Computed values

calcium nickel arsenide (CaNiAs) [#109]; PBE; magnetic moment 0.00 Bohr magnetons per atom
tin silicide (SnSi$_3$) [#160], same cell size and shape as GeSi$_3$; SevenNet-0 (machine-learned potential); lowest zone-center optical phonon frequency (negative if imaginary) 104.0 cm⁻¹
NiAs-type VP [P63/mmc]; WC; electronic DOS in a window of about ±0.2 eV centered on the Fermi energy 0.649 states/eV per atom; mean carrier speed at the Fermi energy 2.347 10⁵ m/s
PdAg$_3$ intermetallic [#139], -1.5% axial strain in the [001] direction; PET-OMat-S (machine-learned potential); lowest zone-center optical phonon frequency (negative if imaginary) 116.5 cm⁻¹
Bi$_2$Ba$_2$O$_2$Se$_3$ [#12], -0.75% axial strain in the [010] direction; PBEsol; unit cell dimension a 13.98 Å; lattice constant b 4.138 Å; c-axis lattice parameter 9.771 Å; mass density 6.811 g cm⁻³; mean nearest-neighbour (NN) spacing 2.486 Å; smallest first-neighbour distance of barium 2.592 Å
ruthenium manganese cobalt silicide (RuMnCoSi) [#216]; PBEsol; ΔE$_f$ -0.41 eV atom⁻¹
CaMn2O3 [P21/m]; PBE+U; ΔE$_f$ -2.35 eV atom⁻¹
AlGa$_2$P$_2$As [#156], -2% axial strain in the [1$\bar{1}$00] direction; PBEsol; atomic volume 20.8 Å^3/atom
AuCu$_2$ intermetallic [#164]; PET-OMAD-S (machine-learned potential); ΔE$_f$ 0.05 eV atom⁻¹
PtPdSi [F-43m]; PBE; atomic volume 15.7 Å^3/atom
HfZrI4Cl4 [P2]; LDA (remark: doubtful); hole conductivity effective mass (directional harmonic mean) 1.093 m_e
calcium zinc fluoride (Ca$_3$ZnF$_8$) [#65], biaxially strained by -2.4% in the (100) plane; MACE-MPA-0 (machine-learned potential); atomic volume 14.8 Å^3/atom
indium aluminum arsenide (InAl$_2$As$_3$) [#156]; GW (G₀W₀@LDA); computed minimum direct band gap 1.382 eV
iron rhodium oxide (FeRhO$_4$), sheet, same cell size and shape as FeCoO$_4$; LDA; electronic DOS in a window of about ±0.2 eV centered on the Fermi energy 0.776 states/eV per atom; spin polarization ratio near the Fermi energy -39.72 %; largest atomic spin magnetic moment 1.865 μB
Al$_7$P$_6$As [#8]; PBEsol (remark: doubtful); hole conductivity effective mass (directional harmonic mean) 0.335 m_e
Fe$_2$Co$_4$InAl intermetallic [#166]; LDA; largest atomic spin magnetic moment 2.862 μB